Computed values

amorphous SiO2 with 4.1 OH per nm², RuO4 adsorbed on a full inhibitor layer of butyl(dimethylamino)dimethylsilane (bound by SiMe2(nBu)(NMe2) + H* → SiC6H15* + C2H7N; 2.1 per nm²), 1.45 nm² cell, gas at 10 Pa by transition-state theory on HSE06-D3(BJ)//r2SCAN+rVV10 (remark: not checked against measurements; one patch of a glass that a learned potential made; the slab has a lower form; with estimated vibrations) → log10(equilibrium coverage) of the molecularly adsorbed species at 250 °C, as a fraction of sites and with reactions neglected -6.1
β-Si3N4(0001) with 6.0 OH and 6.0 NH per nm², carrying the product of O-H* + MoF6 → O-MoF5* + HF, H2 adsorbed, 1.50 nm² slab cell, gas phase at 10 Pa by transition-state theory on rev-vdW-DF2//r2SCAN+rVV10 (remark: not checked against measurements; the slab has a lower form) → log10(equilibrium coverage) of the molecularly adsorbed species at 250 °C, as a fraction of sites and with reactions neglected -7.9
amorphous HfO<sub>2</sub> surface with an OH density of 6.7 nm⁻², (cyclopentadienyl)tris(dimethylamido)hafnium adsorbed on a full inhibitor layer of ethanethiol (bound by EtSH + OH* → C2H5S* + H2O; 3.3 per nm²), 1.19 nm² slab cell, gas phase at 10 Pa by transition-state theory on rev-vdW-DF2//r2SCAN+rVV10 (remark: not checked against measurements; one patch of a glass that a learned potential made; with estimated vibrations) → log10(equilibrium coverage) of the molecularly adsorbed species at 250 °C, as a fraction of sites and with reactions neglected -8.6
amorphous TiO<sub>2</sub> surface with an OH density of 4.1 nm⁻², bis(ethylbenzene)molybdenum adsorbed, 1.46 nm² slab cell, gas phase at 10 Pa by transition-state theory on r2SCAN+rVV10 (remark: not checked against measurements; an electron probably moves on adsorption; one patch of a glass that a learned potential made; the adsorbed molecule is an ion) → log10(equilibrium coverage) of the molecularly adsorbed species at 250 °C, as a fraction of sites and with reactions neglected -0.1
amorphous Ta<sub>2</sub>O<sub>5</sub> surface with an OH density of 4.7 nm⁻², HfCl4 adsorbed on a full inhibitor layer of bis(dimethylamino)dimethylsilane (bound by SiMe2(NMe2)2 + H* → SiC4H12N* + C2H7N; 3.1 per nm²), 1.27 nm² slab cell, gas phase at 10 Pa by transition-state theory on r2SCAN+rVV10 (remark: not checked against measurements; one patch of a glass that a learned potential made; the slab has a lower form; with estimated vibrations) → log10(equilibrium coverage) of the molecularly adsorbed species at 250 °C, as a fraction of sites and with reactions neglected -9.3
bare Ru(0001), bis(cyclopentadienyl)dimethylhafnium adsorbed, 1.01 nm² cell, gas at 10 Pa by transition-state theory on r2SCAN+rVV10 → log10(equilibrium coverage) of the molecularly adsorbed species at 250 °C, as a fraction of sites and with reactions neglected 0.0
amorphous Al<sub>2</sub>O<sub>3</sub> surface with an OH density of 7.2 nm⁻², Mo(CO)6 adsorbed on a full inhibitor layer of aniline (bound by aniline + OH* → C6H6N* + H2O; 4.5 per nm²), 1.11 nm² slab cell, gas phase at 10 Pa by transition-state theory on ωB97M-V//r2SCAN+rVV10 (remark: not checked against measurements; one patch of a glass that a learned potential made; the slab has a lower form; with estimated vibrations) → log10(equilibrium coverage) of the molecularly adsorbed species at 250 °C, as a fraction of sites and with reactions neglected -9.5
Cu<sub>2</sub>O(100) with a bridging OH density of 5.6 nm⁻², as a model of the native oxide on Cu, MoCl5 adsorbed on a full inhibitor layer of acetic acid (bound by AcOH + OH* → C2H3O2* + H2O; 5.6 per nm²), less one molecule per cell,, 1.43 nm² slab cell, gas phase at 10 Pa by transition-state theory on rev-vdW-DF2//r2SCAN+rVV10 (remark: not checked against measurements; with estimated vibrations) → log10(equilibrium coverage) of the molecularly adsorbed species at 400 °C, as a fraction of sites and with reactions neglected -8.1
monoclinic ZrO<sub>2</sub>(-111), hydroxylated (4.5 bridging OH per nm²), HfCl4 adsorbed on a full inhibitor layer of trimethoxy(propyl)silane (bound by Si(nPr)(OMe)3 + H* → SiC5H13O2* + CH4O; 2.3 per nm²), less one molecule per cell,, 1.33 nm² slab cell, gas phase at 10 Pa by transition-state theory on r2SCAN+rVV10 (remark: not checked against measurements; with estimated vibrations) → log10(equilibrium coverage) of the molecularly adsorbed species at 250 °C, as a fraction of sites and with reactions neglected 0.0
bare TiN(100), tetrakis(dimethylamido)hafnium adsorbed on a full inhibitor layer of acetylacetone (enol) (bound by Hacac → C5H7O2* + ½ H2; 3.4 per nm²), less one molecule per cell,, 1.78 nm² cell, gas at 10 Pa by transition-state theory on rev-vdW-DF2//r2SCAN+rVV10 (remark: not checked against measurements; with estimated vibrations) → log10(equilibrium coverage) of the molecularly adsorbed species at 250 °C, as a fraction of sites and with reactions neglected -11.1
Cu(111) (clean surface), (cyclopentadienyl)tris(dimethylamido)hafnium adsorbed on a full inhibitor layer of 2,2,6,6-tetramethyl-3,5-heptanedione (enol) (bound by Hthd → C11H19O2* + ½ H2; 1.3 per nm²), less one molecule per cell,, 1.48 nm² slab cell, gas phase at 10 Pa by transition-state theory on rev-vdW-DF2//r2SCAN+rVV10 (remark: not checked against measurements; with estimated vibrations) → log10(equilibrium coverage) of the molecularly adsorbed species at 250 °C, as a fraction of sites and with reactions neglected -4.6
OH-covered wurtzite CoO(0001) (5.7 bridging OH/nm²) as a model for the native oxide on Co, MoO2Cl2 adsorbed, 1.40 nm² slab cell, gas phase at 10 Pa by transition-state theory on HSE06-D3(BJ)//r2SCAN+rVV10 (remark: not checked against measurements; includes a rearrangement of the surface) → log10(equilibrium coverage) of the molecularly adsorbed species at 250 °C, as a fraction of sites and with reactions neglected 0.0
W(110) (clean surface), HfCl4 adsorbed on a full inhibitor layer of methanethiol (bound by MeSH → CH3S* + ½ H2; 8.1 per nm²), less one molecule per cell,, 1.48 nm² slab cell, gas phase at 10 Pa by transition-state theory on optB88-vdW//r2SCAN+rVV10 (remark: not checked against measurements; the reference layer relaxed to a lower form; with estimated vibrations) → log10(equilibrium coverage) of the molecularly adsorbed species at 250 °C, as a fraction of sites and with reactions neglected -8.4
hydroxylated (0001) surface of hexagonal La<sub>2</sub>O<sub>3</sub> with 10.0 OH groups per nm², aniline adsorbed, 1.20 nm² slab cell, gas phase at 10 Pa by transition-state theory on optB88-vdW//r2SCAN+rVV10 (remark: not checked against measurements; includes a rearrangement of the surface; the slab has a lower form; the surface has many forms, and lower ones may exist) → log10(equilibrium coverage) of the molecularly adsorbed species at 250 °C, as a fraction of sites and with reactions neglected -3.7
bare Si(100), with buckled dimers (p(2×2)), SiHCl3 adsorbed, 1.18 nm² cell, gas at 10 Pa by transition-state theory on r2SCAN+rVV10 → log10(equilibrium coverage) of the molecularly adsorbed species at 250 °C, as a fraction of sites and with reactions neglected -8.5
fully H-covered 4H-SiC(0001) with one adatom on each top Si site, MoOCl4 adsorbed, 0.98 nm² slab cell, gas phase at 10 Pa by transition-state theory on HSE06-D3(BJ)//r2SCAN+rVV10 (remark: not checked against measurements; an electron probably moves on adsorption; on the hexagonally stacked one of this polytype's two terraces) → log10(equilibrium coverage) of the molecularly adsorbed species at 250 °C, as a fraction of sites and with reactions neglected -7.2
Mo(110), with half a layer of O in threefold hollows (2×1), butanethiol adsorbed, 1.12 nm² cell, gas at 10 Pa by transition-state theory on rev-vdW-DF2//r2SCAN+rVV10 (remark: not checked against measurements) → log10(equilibrium coverage) of the molecularly adsorbed species at 250 °C, as a fraction of sites and with reactions neglected -1.9
bare Co(0001), HfCl4 adsorbed on a full inhibitor layer of acetic acid (bound by AcOH → C2H3O2* + ½ H2; 6.8 per nm²), 1.47 nm² cell, gas at 10 Pa by transition-state theory on rev-vdW-DF2//r2SCAN+rVV10 (remark: not checked against measurements; with estimated vibrations) → log10(equilibrium coverage) of the molecularly adsorbed species at 250 °C, as a fraction of sites and with reactions neglected -10.6